Calculated properties

HSE06 hybrid DFT gives Co substituting for Pd in PtPd3In4 (R3) (1 in 12) (remark: doubtful) a density of states within about 0.4 eV of the Fermi level of 0.183 states/eV per atom.

M11-L predicts that the point defect Ta_Zr in Mg₂ScZrAu₂Ag₂ (P4̄m2) (1 of 4 replaced) has a density of states within about 0.4 eV of the Fermi level of 0.501 states/eV per atom.

AM05 predicts that FeB-type HfSi (Pnma) has a density of states within about 0.4 eV of the Fermi level of 0.282 states/eV per atom.

DFT-LDA predicts that YCo₂P₂ (P3̄m1) has a density of states within about 0.4 eV of the Fermi level of 0.686 states/eV per atom.

HSE06 hybrid DFT predicts that the point defect Al_Zn (next to 4 Au and 4 Zn) in ZrAuZn₂ (F4̄3m) (1 of 16 replaced) has a density of states within about 0.4 eV of the Fermi level of 0.299 states/eV per atom.

r2SCAN meta-GGA gives the point defect Si_C× in Nb₄C₂SiSn (P6̄m2) (supercell size: 32 atoms) a density of states within about 0.4 eV of the Fermi level of 0.443 states/eV per atom.

DFT (PBEsol) gives the point defect Zn_S (site 2 of 3) in V₅S₈ (C2/m) (1 of 16 replaced) (remark: doubtful: the moment doesn't fit the electron count, so bands are partly filled on this k-mesh) a density of states within about 0.4 eV of the Fermi level of 0.624 states/eV per atom, a spin polarisation near the Fermi level of 14.56 %, a net spin moment of the cell of 2.803 μB and a largest spin moment on one atom of 1.337 μB.

optB86b-vdW gives the point defect Hf_Sc (11-fold site) in Sc₆RuP₂ (P31m) (1 of 18 replaced) a density of states within about 0.4 eV of the Fermi level of 0.964 states/eV per atom.

HSE06 hybrid DFT gives Zr₂Al (Cmcm) a density of states within about 0.4 eV of the Fermi level of 0.700 states/eV per atom.

DFT (PBEsol) gives a neutral Zr vacancy (10-fold site) in Zr3CoSi3 (C2/m) (42-atom cell) a density of states within about 0.4 eV of the Fermi level of 0.546 states/eV per atom.

TASK gives the point defect Si_As (site 3 of 3) in Ca₂TiNi₃As₄ (C222) (1 of 12 replaced) (remark: doubtful: the average over energy may be far from the value at the Fermi level itself, and can even change the other way) a density of states within about 0.4 eV of the Fermi level of 0.410 states/eV per atom.

DFT-LDA predicts that a neutral B interstitial in MgSc2Sn (P4/mmm) (32-atom cell) has a density of states within about 0.4 eV of the Fermi level of 0.865 states/eV per atom.

HSE06 hybrid DFT gives the point defect Sb_Sn (site 3 of 3) in Cu₄Sn₃Bi (Pmm2) (dopant: Sb, 8.33%) a density of states within about 0.4 eV of the Fermi level of 0.316 states/eV per atom.

DFT (PBEsol) predicts that the point defect Au_Si in BaSi₂ (P6/mmm) (dopant: Au, 6.25%) has a density of states within about 0.4 eV of the Fermi level of 0.464 states/eV per atom.

HSEsol gives TiCoNiCu (F4̄3m) a density of states within about 0.4 eV of the Fermi level of 0.343 states/eV per atom.

MS-B86bl gives Ir substituting for Rh in Nb6MnRh (Pm-3) (1 in 4) a density of states within about 0.4 eV of the Fermi level of 0.856 states/eV per atom.

vdW-DF predicts that the point defect V_S× in SnNi₃S₂Se₂ (C2) (supercell size: 32 atoms) has a density of states within about 0.4 eV of the Fermi level of 0.837 states/eV per atom.

AM05 gives MnCo₃Se₄ (P4̄3m) a density of states within about 0.4 eV of the Fermi level of 0.894 states/eV per atom, a spin polarisation near the Fermi level of -5.01 % and a largest spin moment on one atom of 1.316 μB.

MGGAC predicts that Si substituting for O in CuO (P42/mmc) (1 in 16) has a density of states within about 0.4 eV of the Fermi level of 0.508 states/eV per atom.

DFT (PBEsol) gives the point defect Zn_Al in Mn₃Co₄Al (I4/mmm) (1 of 4 replaced) a density of states within about 0.4 eV of the Fermi level of 0.720 states/eV per atom, a spin polarisation near the Fermi level of 73.56 %, a net spin moment of the cell of 47.03 μB and a largest spin moment on one atom of 2.816 μB.

OFR2 predicts that S substituting for Se in La2PtSe (R-3m) (1 in 7) has a density of states within about 0.4 eV of the Fermi level of 0.749 states/eV per atom.

SCAN gives Ca₂Nb₂SnGe (Cmcm) a density of states within about 0.4 eV of the Fermi level of 0.587 states/eV per atom.

DFT (PBEsol) predicts that the point defect Au_Zn in CuZnRhO₄ (Imma) (1 of 4 replaced) has a density of states within about 0.4 eV of the Fermi level of 0.610 states/eV per atom.

mBEEF gives the point defect Bi_Ta in HfZrTaSe₆ (P3m1) (1 of 4 replaced) a density of states within about 0.4 eV of the Fermi level of 0.206 states/eV per atom.

HSE06 hybrid DFT gives the point defect Pb_Bi in La₄BiAsSe₂ (P2/m) (dopant: Pb, 16.7%) a density of states within about 0.4 eV of the Fermi level of 0.324 states/eV per atom.

r2SCAN meta-GGA gives the point defect V_Pd× in LaPd₂O₄ (I4₁/a) (supercell size: 28 atoms) a density of states within about 0.4 eV of the Fermi level of 0.735 states/eV per atom.

HSE12 predicts that TaNi₆Zn (P6̄m2) (remark: doubtful: the average over energy may be far from the value at the Fermi level itself, and can even change the other way) has a density of states within about 0.4 eV of the Fermi level of 0.256 states/eV per atom.

HSE06 hybrid DFT predicts that Co₄Ni₅Pt (Amm2) has a density of states within about 0.4 eV of the Fermi level of 0.289 states/eV per atom, a spin polarisation near the Fermi level of -27.67 % and a largest spin moment on one atom of 2.268 μB.

r2SCAN meta-GGA gives the point defect Ni_Rh in TiRhAl₅ (P4/mmm) (1 of 4 replaced) a density of states within about 0.4 eV of the Fermi level of 0.383 states/eV per atom.

rev-vdW-DF2 predicts that Na substituting for Al in Ti2AlN (P63/mmc) (1 in 8) has a density of states within about 0.4 eV of the Fermi level of 0.535 states/eV per atom.

rVV10 predicts that the point defect V_Se× (site 3 of 3) in Zr₂TiSe₆ (P3̄m1) (supercell size: 36 atoms) has a density of states within about 0.4 eV of the Fermi level of 0.432 states/eV per atom.

HSE06 hybrid DFT gives Ba₂AgIn₃Sn₄ (P4̄m2) a density of states within about 0.4 eV of the Fermi level of 0.300 states/eV per atom.